First-principles data

Calculations on a Ge atom (in Cl3Ge; bonded to 3 Cl, and to O of the surface) of reacted GeCl4 (split into Cl3Ge (on O) and Cl (on Hf)) on amorphous HfO2 with a surface OH density of 6.7 nm⁻² (adsorbed at a surface density of 0.84 × 10¹⁴ per cm²) with PBEsol ΔSCF on r2SCAN+rVV10 geometries (remark: its lab check passed, but had no case like this; one small patch, and a learned potential made the glass; a 3p hole stands in for the 3d one; other products may be lower) yield a Ge 3d5/2 binding energy (referenced to the vacuum level of the adsorbate-free surface, calibrated to one measured line) of 37.12 eV.
With RPBE ΔSCF on r2SCAN+rVV10 geometries, we obtain for a Ge atom (in GeH3; bonded to 3 H, and to 3 Co of the surface) of the adsorbed product of the step GeH4 → GeH3* + H* on bare (0001)-oriented cobalt surface (adsorbed at a surface density of 1.19 × 10¹⁴ per cm²) (remark: its lab check passed, but had no case like this; a 3p hole stands in for the 3d one; the product may have lower forms) a BE(Ge 3d5/2) relative to the Fermi edge with single-line experimental calibration of 29.26 eV.